Calculated properties

optB88-vdW run on CrB-type CaSi [Cmcm] (remark: doubtful) finished: avg. Fermi velocity vF = 3.516 10⁵ m/s
r²SCAN run on IrCuAl2 [P-6m2], on the lattice of AgCuAl2 (remark: doubtful) finished: avg. Fermi velocity vF = 5.157 10⁵ m/s
r²SCAN run on hcp hafnium metal, strained +1.5% in shear between [0001] and [11-20] (remark: doubtful) finished: avg. Fermi velocity vF = 4.251 10⁵ m/s
GGA-PBE run on CrB-type scandium monosilicide [No. 63] (remark: doubtful) finished: avg. Fermi velocity vF = 4.248 10⁵ m/s
GGA-PBE run on alpha-ditantalum carbide [No. 164], +3% [0001] uniaxial strain, lateral dimensions fixed (remark: doubtful) finished: avg. Fermi velocity vF = 3.842 10⁵ m/s
revPBE+D3(BJ) run on Al₂CuAg [No. 156] finished: avg. Fermi velocity vF = 8.525 10⁵ m/s
r²SCAN run on Al₂TaTi [No. 123] (remark: doubtful) finished: avg. Fermi velocity vF = 4.132 10⁵ m/s
GGA-PBEsol run on hcp elemental cadmium [No. 194], (10-10) in-plane biaxial strain of -0.75% finished: avg. Fermi velocity vF = 13.45 10⁵ m/s, free-carrier plasma energy averaged over all directions = 8.128 eV, mean ρ0 × λ over crystal directions = 11.34 10⁻¹⁶ Ω m², average in-plane stress (σxx + σyy)/2 (tensile > 0) = -0.953 GPa